Simulation summary

[LDA+SOC] Nb3Ru2Al7 [Fmmm], -1.5% biaxial strain in the (100) plane, other dimensions held: density of states within about 0.4 eV of the Fermi energy = 0.689 states/eV per atom
[PBEsol] ordered Hf0.5Ti0.5TaNbC3 [P3m1], +2.4% uniaxial deformation along [0001], cell otherwise fixed: density of states within about 0.4 eV of the Fermi energy = 0.313 states/eV per atom, total energy per atom referenced to zero strain = 10.52 meV per atom, uniaxial normal stress (compression negative) = 12.63 GPa
[PBE] YCo3AlSi [P6_3/mmc] (remark: doubtful): density of states within about 0.4 eV of the Fermi energy = 0.815 states/eV per atom
[PBEsol] Ta4OSe7 [P3m1] (remark: doubtful): density of states within about 0.4 eV of the Fermi energy = 0.649 states/eV per atom